compound  case  method  remark  E_surf (mean of both faces, relative to the crystal and free H2O at 0 K) [J m⁻²]  ΔE_ads per H2O vs. the bare slab (exothermic if negative) [eV]
a free-standing (001) film of 6 cation layers cut from monoclinic (P21/c) HfO2  with 3 H2O taken up on each face per 26 Å² cell  r²SCAN on r²SCAN+rVV10 geometries  the same calculation in r2SCAN+rVV10 missed its lab check  -0.48  -1.234